Computed values

| Formula | Case | Method | Length of the breaking Al-N bond in the transition state [Å] | Magnitude of the imaginary frequency at the transition state in the rigid-slab approximation [cm⁻¹] | q_ads(TS), net Bader charge [e] | ZPE correction to the forward barrier [eV] |
|---|---|---|---|---|---|---|
| the reaction Al(N(CH3)2)(acac)* → Al(acac)* + N(CH3)2* on Al/Co-terminated CoAl(110) | acac: acetylacetonate | rev-vdW-DF2 | 2.53 | 58 | 0.29 | -0.05 |
| dissociation of adsorbed Al(Me-amd)(CH3) into adsorbed Al(CH3) and adsorbed Me-amd on the Al/Rh-terminated (110) surface of RhAl | Me-amd: N,N'-dimethylacetamidinate | rev-vdW-DF2 | 2.85 | 52 | 0.17 | 0.00 |